Simulation summary

rutile titanium dioxide (100) surface, 11.5 Å film
functional: DFT (PBEsol)
theoretical min. direct gap: 2.123 eV
experiment: bulk TiO2 (rutile, P42/mnm): smallest direct gap = 3.2 eV

MgZn3O4 (space group Cm), (010) surface, 4.9 Å film
functional: rigid-ion Morse (force field)
specific surface energy: 1.3 J/m²

barium chloride (101̄0) surface (space group P6̄2m), 6.9 Å film
functional: DFT (r2SCAN)
VBM depth below vacuum: 7.7 eV

NbSnS2Se2 (space group Cm)
functional: r²SCAN+rVV10
density of states N(E) averaged over approximately E_F ± 0.2 eV: 0.387 states/eV per atom

Ir₂NiSi₆ (100) surface (space group I4/mmm), 5.9 Å film
functional: DFT (r2SCAN)
theoretical bandgap: 0.0 eV

RuCoGeSi (space group P21), (001) surface, 4.7 Å film
functional: DFT (PBEsol)
specific surface energy: 2.0 J/m²

ordered MgGe₀.₅Si₀.₅N₂ (space group Pc), bismuth substitutional on silicon (BiSi), 1 in 4
functional: DFT (r2SCAN)
net spin magnetic moment per cell: 1 μB
largest single-site spin moment (m_max): 0.239 μB

orthorhombic copper germanium selenide (100) surface, 6.0 Å film
functional: DFT (PBEsol)
specific surface energy: 0.4 J/m²

titanium monosilicide (010) surface (space group Cmmm), 6.2 Å film
functional: DFT (PBEsol)
work function Φ: 3.6 eV

AgAl₆ (space group C2/m), zinc substitutional on silver (ZnAg), 1 in 4
functional: PET-OMat-S (machine-learned potential)
substitution energy E_sub: 0.0 eV

lithium indium oxide (space group R3̄m)
functional: DFT (PBEsol)
remark: without LO-TO splitting
highest optical phonon frequency at Γ: 485 1/cm

LiAgTe (110) surface (space group F4̄3m), 4.6 Å film
functional: PBE+D3(BJ)
remark: doubtful: it includes the strain energy of another functional's geometry
specific surface energy: 0.5 J/m²

antimony selenide (space group Pnma), 2D sheet, 1 layer
functional: DFT (LDA)
remark: doubtful: it includes the strain energy of another functional's geometry
ΔH_f: -0.1 eV per atom

Hf₂MoSiC₄ (space group P3m1), tantalum substitutional on hafnium (TaHf) (site 1 of 2), 1 in 8
functional: DFT (PBE)
density of states N(E) averaged over approximately E_F ± 0.4 eV: 0.533 states/eV per atom

2H-silicon carbide (101̄0) surface (space group P6₃mc), 10.7 Å film, hydrogen-capped
functional: HSE06@PBE
theoretical bandgap: 3.7 eV
experiment: bulk SiC (2H, P63mc): band gap = 3.2 eV

Sb₃GaSe₄Te₂ (space group Cm), 2D sheet, 1 layer
functional: rev-vdW-DF2
ΔH_f: -0.2 eV per atom

cristobalite-type germanium dioxide (space group P4₁2₁2), antimony substitutional on germanium (SbGe), 1 in 8
functional: DFT (PBEsol)
remark: doubtful
substitution energy E_sub: 2.5 eV

hexagonal rhenium diboride, neutral oxygen interstitial (Oᵢ), 24-atom cell, Re-rich
functional: DFT (PBEsol)
E_f: 3.4 eV

KSnAs (space group P6₃mc), neutral lithium interstitial (Liᵢ), 24-atom cell, from the pure elements
functional: r²SCAN+rVV10
remark: doubtful: it includes the strain energy of another functional's geometry
E_f: 0.5 eV

ordered GaP₀.₅As₀.₅ (space group Pmn2₁)
functional: PET-OMAD-S (machine-learned potential)
ΔH_f: -0.4 eV per atom

ordered In₀.₂₅Al₀.₇₅N (space group P3m1), neutral missing nitrogen atom (VN) (site 2 of 4), 32-atom cell
functional: PBE+D3(BJ)
remark: doubtful: the moment doesn't fit the electron count, so bands are partly filled on this k-mesh
net spin magnetic moment per cell: 0.515 μB
largest single-site spin moment (m_max): 0.129 μB

GaAl5N6 (space group P31m), (10-10) surface, 4.7 Å film
functional: PET-MAD-S 1.6 (machine-learned potential)
specific surface energy: 2.5 J/m²

ordered Hf₀.₅Ti₀.₅Br₂.₅Cl₁.₅ (space group P1)
functional: PBE+D3(BJ)
ΔH_f: -1.6 eV per atom

ordered W₀.₅Mo₀.₅Si₂ (010) surface (space group Cmmm), 11.7 Å film
functional: DFT (PBEsol)
⟨d_NN⟩: 2.548 Å
separation of the film's two opposite outermost atomic planes: 10.24 Å
min. internuclear distance: 2.507 Å